According to r²SCAN+rVV10, amorphous Al–Si–O–N (24 at.% Al, 16 at.% Si, 43.8 at.% O and 16.2 at.% N) (remark: a learned potential made the glass) has a dens. of 2.939 g cm⁻³, a Young's modulus of elasticity of 155.491 GPa, an avg. CN of cations of 4.257, an average nearest-neighbor bond length of 1.773 Å and an energy of formation ΔEf of -2.541 eV per atom. According to r²SCAN+rVV10, amorphous AsSbTe (atomic ratio As:Sb:Te = 29:20:51) (remark: a learned potential made the glass) has a mass density ρm of 5.59 g cm⁻³.